DFT results

r²SCAN run on BiMgSbO6 (space group P42nm) finished: density = 6.95 g/cm³, energy above competing phases = 15 meV/atom, cohesive energy = 4.26 eV/atom
r2SCAN+rVV10, for the best-conducting or the mean polarisation run on SiC9 (space group Pnnm) finished: energy of the lowest plasmon for the best-conducting or the mean polarisation = 0.97 eV
HSE06 run on Ag2Hg2AsI3 (space group P-4m2) finished: calculated band gap = 1.08 eV
PBEsol run on sodium calcium zirconium nitride NaCa3Zr4N8 (space group R-3m) finished: magnetic moment = 0.00 μB/atom
Boltzmann equation in r2SCAN run on MgAl2SiN4 (space group Pmn21), temperature: 300, grain: 20 finished: mean lattice thermal conductivity at 300 K by the Boltzmann equation in r2SCAN = 102.22 W/(m K), lattice thermal conductivity in its worst direction at 300 K by the Boltzmann equation in r2SCAN = 98.46 W/(m K), ratio of the best direction's lattice thermal conductivity to the worst's at 300 K by the Boltzmann equation in r2SCAN = 1.07, mean width of the phonons, as a share of their frequency, at 300 K by the Boltzmann equation in r2SCAN = 0.29 %, share of the lattice thermal conductivity that is tunnelling between modes at 300 K by the Boltzmann equation in r2SCAN = 0.29 %, mean lattice thermal conductivity in r2SCAN at 300 K in grains of 20 nm = 15.4 W/(m K)
r²SCAN run on thallium strontium lanthanum oxide TlSr2LaO4 (space group P4/mmm), (001) face finished: surface energy = 0.15 J/m2
r²SCAN run on scandium indium nitride Sc4In4N (space group P4/mmm) finished: formation energy = -0.86 eV/atom
r2SCAN+rVV10 run on ZnPdO3 (space group C2/m), (010) surface finished: surface energy = 1.86 J/m2
anisotropic Eliashberg theory in r2SCAN run on LuNi2B2C (lutetium nickel borocarbide) (space group I4/mmm) finished: superconducting temperature by anisotropic Eliashberg theory in r2SCAN = 21.8 K [experiment: superconducting temperature 15.5 K]
r²SCAN run on rhombohedral BiAlO3 (space group R3c) finished: magnetic moment = 0.00 μB/atom
r²SCAN run on gallium vanadium oxide GaV2O4 (space group I41/amd) finished: mean absorption of a small sphere in water from 700 to 1350 nm = 2.5 μm² per μm³, mean absorption of a small sphere in water from 400 to 700 nm = 4.4 μm² per μm³
r²SCAN run on Rb2Pd intermetallic (space group Fm-3m) finished: calculated band gap = 1.00 eV
r²SCAN run on Mo2Al2GeSi (space group P4mm) finished: magnetic moment = 0.00 μB/atom
r²SCAN run on Li2Ti3Pd2AuIn3(103) surface (space group I-4m2) finished: surface energy = 1.45 J/m2
r²SCAN run on NbMoCH (space group P4/mmm) finished: volume = 10.2 Å³/atom
optB86b-vdW run on potassium platinum selenide KPt2Se3 (space group R-3m) finished: volume = 25.2 Å³/atom
r²SCAN run on L21 Cu2MnIn finished: density = 8.39 g/cm³, energy above competing phases = 25 meV/atom, cohesive energy = 3.41 eV/atom, states at Fermi level = 0.34 per eV per atom [experiment: density 8.24 g/cm³ (Heusler)]
r²SCAN run on Zn2Te3O8 (space group C2/c), temperature: 300 finished: lattice thermal conductivity in its best direction at 300 K by the Boltzmann equation in r2SCAN = 2.41 W/(m K), mean lattice thermal conductivity with one isotope of each element at 300 K by the Boltzmann equation in r2SCAN = 1.88 W/(m K), share of the heat-carrying phonons' scattering that is by four-phonon collisions at 300 K by the Boltzmann equation in r2SCAN = 15.3 %, free path beyond which half of the heat is carried at 300 K by the Boltzmann equation in r2SCAN = 14.1 nm, lattice thermal conductivity along a at 300 K by the Boltzmann equation in r2SCAN = 2.14 W/(m K), lattice thermal conductivity along b at 300 K by the Boltzmann equation in r2SCAN = 1.64 W/(m K)
r²SCAN run on strontium calcium indium arsenide SrCaIn4As4 (space group P-3m1), (10-10) face finished: work function = 3.45 eV
r²SCAN run on strontium gold scandium oxide Sr2AuScO4 (space group Pbcn) finished: volume = 16.6 Å³/atom
r2SCAN+rVV10 run on B7O6N3 (space group Cm) finished: magnetic moment = 0.00 μB/atom
r2SCAN, for the best-conducting or the mean polarisation run on La4Ti2W7O27 (space group P321), wavelength: 633, thickness: 10 finished: energy of the lowest plasmon for the best-conducting or the mean polarisation = 2.19 eV
r²SCAN run on Li3MgHf8Zr4N16 (space group Fmm2) finished: contrast of the reflectance between polarisations at 633 nm = 35 points, mean ε2 of the transitions between bands from 800 to 2500 nm = 7.4, mean absorption of a small sphere in water from 700 to 1350 nm = 19.6 μm² per μm³, mean absorption of a small sphere in water from 400 to 700 nm = 13.4 μm² per μm³
r2SCAN+U run on calcium copper oxide CaCuO2 (space group Cmcm) finished: volume = 12.0 Å³/atom